First-principles data

1. Ti4CoZn3 (P4/mmm, tetragonal): PBEsol+DMFT calculated band gap 0.0 eV
2. LaLuO3 (P63/mmc, hexagonal), neutral V_{O} defect (4-fold site), 30-atom supercell, elemental reference states: r2SCAN meta-GGA defect formation energy 7.1 eV